Calculated properties

B on Ga's site next to interstitial F in wurtzite GaN (P63mc) (charge 0, spin 1/2, about Cs symmetry, nucleus: Ga with 4 N at 1.90 to 1.96 Å, 4.41 Å from the atom with the most spin, mean of 2 alike) was studied in HSE06 (remark: the isotropic part lacks core polarization), where its principal value of A(⁶⁹Ga) closest to zero equals 18.5 MHz, its middle principal value of A(⁶⁹Ga) by magnitude equals 18.5 MHz and its gallium-69 hyperfine parameter along the principal axis of strongest coupling equals 28.3 MHz.